DFT results

Formula	Space group	System	Method	Remark	Formation energy E_f [eV]
monoclinic Sc4InAl2N7	Cm, No. 8	neutral N-site vacancy (site 3 of 7), 42-atom cell, from the pure elements	SevenNet-0 (machine-learned potential)	-	3.65
rhombohedral Zr4O	R-3, No. 148	neutral O self-interstitial, 30-atom cell, Zr-rich	PET-OMat-S (machine-learned potential)	-	0.39
tetragonal Rb2NaLiTe2	P-4m2, No. 115	neutral Li-site vacancy, 24-atom cell, from the pure elements	DFT (r2SCAN)	-	2.63
tetragonal YZrSb	I4/mmm, No. 139	neutral Zr-site vacancy, 30-atom cell, from the pure elements	mBEEF	doubtful: it includes the strain energy of another functional's geometry	1.51
trigonal MgCdZn2Se4	P3m1, No. 156	neutral antisite Mg on the Cd sublattice, 32-atom cell, from the pure elements	DFT (LDA)	doubtful: it includes the strain energy of another functional's geometry	-1.27
hexagonal CsMgBr3	P63/mmc, No. 194	neutral Mg-site vacancy, 30-atom cell, from the pure elements	DFT (PBEsol)	-	6.51
hexagonal Sc2CoAl3	P63/mmc, No. 194	neutral antisite Al on the Co sublattice, 36-atom cell, from the pure elements	hybrid DFT (HSE06)	doubtful: it includes the strain energy of another functional's geometry	0.02
monoclinic NbPt7	C2/m, No. 12	neutral Pt-site vacancy (next to 1 Nb and 11 Pt), 32-atom cell, Pt-rich	DFT (r2SCAN)	-	1.61